Simulation summary

Task: estimate the PBEsol on HSE06 geometries result for the N-H pair (N_O–Hᵢ) in magnesium oxide (charge -1, spin 1/2, about Cs symmetry, nucleus: Mg with 1 H at 1.87 Å and 6 O at 2.07 to 2.19 Å, 1.87 Å from the atom with the most spin) (remark: this charge is never the stable one; the isotropic part lacks core polarization).
Answer: isotropic ²⁵Mg hyperfine coupling a 0.23 MHz and axial ²⁵Mg hyperfine coupling b (A∥ = a + 2b) -0.66 MHz